Relaxed structures from a DFT study of the reaction SiHCl3* → SiHCl2* + Cl* on Si-terminated tetragonal WSi2(112) precovered with 9.6 CO per nm²

They can include metastable forms and reference structures, such as a clean host or a free molecule. Learned potentials proposed many of the starting structures, and made any amorphous part.

A slab (C12O12Si60W24), relaxed in rev-vdW-DF2 with the first 48 atoms held:
108
Lattice="12.8777 0 0 -3.2607 9.6582 0 0 0 27.5" pbc="T T F"
Si 3.079 3.092 6
Si 9.518 3.092 6
Si -0.154 6.311 6
Si 6.285 6.311 6
Si 3.051 9.531 6
Si 9.49 9.531 6
Si 5.51 2.3 6.67
Si 11.949 2.3 6.67
Si 2.276 5.519 6.67
Si 8.715 5.519 6.67
Si -0.957 8.739 6.67
Si 5.482 8.739 6.67
W 1.479 1.485 7.322
W 7.918 1.485 7.322
W 4.685 4.705 7.322
W 11.124 4.705 7.322
W 1.451 7.924 7.322
W 7.89 7.924 7.322
Si 3.887 0.671 7.973
Si 10.326 0.671 7.973
Si 0.654 3.89 7.973
Si 7.093 3.89 7.973
Si 3.86 7.109 7.973
Si 10.299 7.109 7.973
Si 3.085 3.098 8.643
Si 9.524 3.098 8.643
Si -0.148 6.317 8.643
Si 6.29 6.317 8.643
Si 3.057 9.537 8.643
Si 9.496 9.537 8.643
W 5.493 2.283 9.294
W 11.932 2.283 9.294
W 2.26 5.503 9.294
W 8.699 5.503 9.294
W -0.973 8.722 9.294
W 5.465 8.722 9.294
Si 1.462 1.468 9.946
Si 7.901 1.468 9.946
Si 4.668 4.688 9.946
Si 11.107 4.688 9.946
Si 1.435 7.907 9.946
Si 7.874 7.907 9.946
Si 3.893 0.676 10.616
Si 10.332 0.676 10.616
Si 0.66 3.896 10.616
Si 7.099 3.896 10.616
Si 3.866 7.115 10.616
Si 10.304 7.115 10.616
W 3.095 3.143 11.33
W 9.502 3.052 11.35
W -0.191 6.317 11.342
W 6.313 6.303 11.292
W 3.059 9.518 11.299
W 9.487 9.531 11.255
Si 8.775 5.427 11.857
Si 11.965 2.241 11.969
Si 5.498 2.289 11.953
Si 2.251 5.509 11.989
Si 5.437 8.733 11.954
Si -1.039 8.747 12.06
Si 7.871 8.078 12.393
Si 4.713 4.737 12.457
Si 1.418 7.951 12.632
Si 7.904 1.445 12.736
Si 11.091 4.697 12.702
Si 1.388 1.364 12.931
W 3.947 0.736 13.177
W 0.616 3.948 13.244
W 3.886 7.099 13.233
W 10.354 0.667 13.34
W 10.202 7.089 13.271
W 7.06 3.843 13.418
Si 7.605 6.237 13.823
Si 2.996 3.08 13.911
Si 9.548 3.125 13.923
Si -0.2 6.365 13.905
Si 3.059 9.419 13.869
Si 9.109 9.078 14.363
Si 5.947 7.887 14.513
Si -0.654 2.192 14.577
Si 5.092 5.309 14.736
Si 5.445 2.143 14.811
C 0.56 0.813 14.924
C 3.019 6.78 14.947
Si -0.529 9.289 14.942
C 0.949 4.235 15.102
C 10.102 6.399 15.146
C 9.653 0.735 15.219
C 7.507 3.765 15.386
C 3.864 3.993 15.476
C 6.398 0.726 15.639
C -0.169 7.524 15.64
C 10.934 3.145 15.653
O 1.599 0.542 15.832
O 4.701 2.976 16.08
O 2.596 6.565 16.057
C 5.771 6.788 16.153
C 8.553 8.673 16.205
O 9.324 0.823 16.336
O 1.144 4.313 16.322
O 10.008 6.059 16.255
O 7.72 3.791 16.529
O 6.607 0.223 16.704
O -0.191 7.044 16.735
O 10.703 3.445 16.766
Si 2.859 4.7 16.994
O 5.875 6.727 17.328
O 8.425 8.677 17.339
